Within RPBE//rev-vdW-DF2, the formation of SiI3* and an adsorbed bromine atom from SiBrI3* on silicon-terminated C49-type TiSi2(021) (Miller indices for a < c < b) (remark: a lower path, on which other bonds change too, may exist; further bonds break past the saddle; the reactant is unbound in this method, so this means little) is found to have an activation barrier from the adsorbed reactant of 0.61 eV.
Within HSE06 on r²SCAN geometries, an In atom (bonded to 5 O and 1 H; to 6 O without the defect; 2.00 Å from the defect) at an O vacancy holding one H (charge -1; as H on metal; the missing O was bonded to 1 In, 1 Ga and 2 Zn; nearest metals Zn at 1.9 Å, Zn at 2.0 Å, Ga at 2.2 Å, In at 2.2 Å and Ga at 3.4 Å) in a-In–Ga–Zn–O with cation ratio In:Ga:Zn = 1:4:1 (remark: such values missed their lab check, which had only other elements; a learned potential made the glass; metals trap two of the electrons, and in HSE06 such forms are almost never as stable as charge +1; includes a lasting rearrangement of the glass) is found to have a quadrupole coupling C_Q of ¹¹⁵In of 261 MHz.
A Cl atom (bonded to Si, and to Al of the surface) of intact adsorbed SiMe3Cl on bare α-Al2O3(1-102) (coverage 0.82 per nm²) was studied in HSE06 ΔSCF on r²SCAN+rVV10 geometries (remark: not checked against measurements; at best metastable, as a reacted form is lower), where its core-level Cl 2p3/2 binding-energy shift (relative to Cl bonded to Si in gaseous SiMe3Cl) equals 0.21 eV.
A Zn atom (neighbours O at 1.93, 1.97 and 2.04 Å; H at 1.71 Å; nearest metal Zn at 2.93 Å; 1.71 Å from the defect) at an O vacancy holding one H (charge -1; as H on metal; the missing O was bonded to 4 Zn; nearest metals Zn at 1.8 Å, Zn at 1.9 Å, Zn at 2.1 Å, Zn at 2.1 Å and Ga at 3.5 Å) in amorphous In-Ga-Zn oxide (In:Ga:Zn = 5:1:6) was studied in DFT (r2SCAN) (remark: such values missed their lab check; a learned potential made the glass; it may ionize in a larger cell; metals trap two of the electrons, and in HSE06 such forms are almost never as stable as charge +1), where its quadrupole coupling C_Q of ⁶⁷Zn equals -11.3 MHz and its field-gradient asymmetry η equals 0.72.
Within r²SCAN with HSE06 band edges, Gd incorporated on the Zn sublattice (GdZn) in ordered Mg0.125Zn0.875Se [F-43m] (an ordered alloy, on the 4b site with 4 Se neighbours at a mean 2.47 Å, with the pure elements as reservoirs) (remark: the guest's 4f shell is frozen; not checked against measurements) is found to have a formation energy with Fermi level in mid gap of -1.97 eV and a most stable charge with Fermi level in mid gap of 1 e.
the gas-phase dissociation LaCp2(SiH3) → LaCp2 + SiH3 was studied in ωB97M-V//ωB97X-D3(BJ) (remark: not checked against measurements), where its bond dissociation energy at 0 K equals 2.70 eV.
Within harmonic transition-state theory on r²SCAN+rVV10//rev-vdW-DF2, HCOOH* → COOH* + H* on Ru(0001) precovered with 1.3 dmbd nm⁻² (1.59 nm² cell, dmbd: 2,3-dimethylbutadiene) (remark: the same calculation in rev-vdW-DF2 missed its lab check on clean surfaces' barriers; any barrier to entering the layer is left out) is found to have a log10 of the reaction probability per collision from the gas (300 °C, if the layer doesn't block it) of 0.0.
Within DFT (r2SCAN), the recoil ejection of Hf from the surface of initially bare amorphous HfO2, then modified (O replaced by 2 Br: 2.5 per nm²) (kick along the outward normal to the Hf atom, which has 3 Hf-O and 4 Hf-Br bonds to the surface and lies 1.62 Å below the highest atom, 1.19 nm² cell at 0 K) (remark: not checked against measurements; a learned potential made the glass) is found to have a frozen-atom removal energy (to take neutral Hf far away with every atom frozen) of 21.56 eV.